[r²SCAN+SOC] CuAgHf2 in P4mm, tetragonal: density of states N(E) averaged over approximately E_F ± 0.2 eV = 0.522 states/eV per atom, mean magnitude of the group velocity on the Fermi surface = 4.580 10⁵ m/s